At the r²SCAN level, Pt2CuAg (R-3m, #166) shows a σ_abs/V for a small spherical nanoparticle in water at λ = 400–700 nm of 19 μm²/μm³ and a σ_abs/V for a small spherical nanoparticle in water at λ = 700–1350 nm of 3.6 μm²/μm³.

At the r2SCAN+U level, V2SbO6 (P42nm) shows an in-plane (ab) hole effective mass of 1.8 mₑ.

At the r²SCAN level, BeB12C2 (R-3m, #166) shows a first-neighbor distance r(B–C) of 1.56 Å, a first-neighbor distance r(Be–C) of 1.66 Å and a minimum B–B interatomic distance of 1.73 Å.

According to r²SCAN, ZrV2Se4 (Cm, #8) has a 11 component of the elastic stiffness tensor in Voigt notation of 118 GPa, a 12 component of the elastic stiffness tensor in Voigt notation of 33.0 GPa, a 13 component of the elastic stiffness tensor in Voigt notation of 39.4 GPa, a 22 component of the elastic stiffness tensor in Voigt notation of 119 GPa, a 23 component of the elastic stiffness tensor in Voigt notation of 40.2 GPa and a 33 component of the elastic stiffness tensor in Voigt notation of 122 GPa.

At the HSE level, CuC4N10H10Br2 (P-1, #2) shows a theoretical smallest valence-to-conduction band separation at the same k-point of 3.11 eV.

At the r2SCAN+U level, Cs2LiFe3F12 (R-3m) shows an energy above hull (E_hull) of 0.0 meV atom⁻¹ and a crystallographic density Dx of 3.98 g/cc.

At the r²SCAN level, CoP (Cmc2_1, #36) shows an unscreened free-electron (Drude) plasma energy of 1.66 eV, a minimum Drude plasma frequency over polarization directions of 1.28 eV, a lowest volume plasmon energy Ep of 22.36 eV, a solar absorptance of an opaque sample of 49 %, a luminous transmittance of a 10 nm thick film of 21 % and a spectral width of the hyperbolic regime of 0.00 eV.

According to r2SCAN+U, Tl2CdNp3O12 (C2/m, #12) has a total magnetic moment per atom of 0.06 μB/atom.

According to r²SCAN, YIr2Al2 (I4/mmm, #139) has a Drude plasma energy ħΩ_p of 5.42 eV, an rms Fermi velocity ⟨v_F²⟩^(1/2) of 6.57 ×10⁵ m/s, a figure of merit ρ0λ of 11.4 ×10⁻¹⁶ Ω m², a minimum plasma frequency of 4.97 eV, a largest principal plasma frequency of 5.63 eV and a best-axis ρλ of 10.6 ×10⁻¹⁶ Ω m².

According to r²SCAN, P4ON6 (Pnnm, #58) has a 11 component of the elastic stiffness tensor in Voigt notation of 181 GPa, a 12 component of the elastic stiffness tensor in Voigt notation of 118 GPa, a 13 component of the elastic stiffness tensor in Voigt notation of 131 GPa, a 22 component of the elastic stiffness tensor in Voigt notation of 281 GPa, a 23 component of the elastic stiffness tensor in Voigt notation of 103 GPa and a 33 component of the elastic stiffness tensor in Voigt notation of 386 GPa.

At the r2SCAN+rVV10 level, CsCeSeS (P-6m2) shows a first-neighbor distance r(Ce–S) of 2.90 Å, a first-neighbor distance r(Ce–Se) of 2.99 Å, a first-neighbor distance r(Cs–S) of 3.53 Å and a first-neighbor distance r(Cs–Se) of 3.58 Å.

According to r²SCAN, K6Pb2O5 (P-1) has a mean K Bader volume of 21.8 Å3, a mean Pb Bader volume of 35.6 Å3 and a mean O Bader volume of 18.5 Å3.

According to r2SCAN+rVV10, CuPd5Te8 (F-43m) has an interband contribution to ε2 at 0.5 eV of 92, an interband contribution to ε2 at 0.75 eV of 47, an interband contribution to ε2 at 1 eV of 25, an interband contribution to ε2 at 1.25 eV of 28, an interband contribution to ε2 at 1.5 eV of 25 and an interband contribution to ε2 at 2 eV of 17.

According to r²SCAN, D023 ZrAl3 (I4/mmm) has a mean Zr Bader volume of 16.5 Å3 and a mean Al Bader volume of 17.5 Å3.

At the r²SCAN level, La2CuZn (P4/mmm, #123) shows a La 5d partial density of states at the Fermi level per eV per La atom of 1.56, a La 4f partial density of states at the Fermi level per eV per La atom of 0.13, a Cu 3d partial density of states at the Fermi level per eV per Cu atom of 0.23 and a Zn 3d partial density of states at the Fermi level per eV per Zn atom of 0.025.

At the r²SCAN level, Y2Co3P4 (P-4m2) shows a mean Y Bader volume of 13.8 Å3, a mean Co Bader volume of 11.7 Å3 and a mean P Bader volume of 17.8 Å3.